Calculated properties

With r2SCAN+rVV10, we obtain for the rubidium cerium plutonium selenide Rb3CePu2Se6 (space group C2/m) an effective electron mass in the b direction of 11 m0 and an electron mass 2° off the a-axis of 14 m0. Calculations on the magnesium manganese iron oxide Mg30MnFeO32 (space group P4/mmm) with r2SCAN+U yield a m_n* parallel to the (001) plane of 17 m0 and a c-axis electron effective mass of 9.2 m0. Calculations on As1 Ba1 Cl1 Sr1 (space group R3m) with r2SCAN+rVV10 yield a m_n* parallel to the (001) plane of 0.48 m0 and a c-axis electron effective mass of 0.45 m0. With r2SCAN+U, we obtain for BiNiTaO6 (space group P42nm) a m_n* parallel to the (001) plane of 1.1 m0 and a c-axis electron effective mass of 2.5 m0. Calculations on the radium magnesium selenide RaMg2Se3 (space group Immm) with r2SCAN+rVV10 yield an electron effective mass along [100] of 0.35 m0, a c-axis electron effective mass of 0.41 m0 and an effective electron mass in the b direction of 0.55 m0. With r2SCAN+rVV10, we obtain for the yttrium gallium iodide YGaI4 (space group C2/m) an effective electron mass in the b direction of 0.35 m0 and an effective mass of electrons at an angle of 19° to the normal of the ab plane of 36 m0. With r2SCAN+rVV10, we obtain for the potassium gallium zirconium bromide KGaZrBr6 (space group P-31c) a m_n* parallel to the (001) plane of 9.6 m0 and a c-axis electron effective mass of 18 m0. Calculations on Cl6 Cs1 I1 (space group C2/c) with r2SCAN+rVV10 yield a m_e* (16° from [101]) of 1.3 m0, a m_e* (15° from [10−1]) of 4.9 m0 and an effective electron mass in the b direction of 8.9 m0. With r2SCAN+rVV10, we obtain for alpha-beryllium chloride (space group Ibam) a c-axis electron effective mass of 0.55 m0, an electron effective mass along [100] of 0.63 m0 and an effective electron mass in the b direction of 0.71 m0. Calculations on C14H14O7Zn (space group P21) with r2SCAN+rVV10 yield an effective electron mass in the b direction of 3.2 m0 and an electron effective mass along [100] of 4.2 m0. Calculations on Mn5Nb(PO4)6 (space group P1) with r2SCAN+U yield an electron effective mass along [101] of 1.0 m0, a m_e* (12° from [110]) of 10 m0 and a m_e* (13° from [011]) of 15 m0. Calculations on YCl3·6H2O (space group P2/c) with r2SCAN+rVV10 yield an electron mass 14° off the a-axis of 0.47 m0, an effective electron mass in the b direction of 0.48 m0 and an effective mass of electrons at an angle of 14° to the normal of the ab plane of 0.58 m0.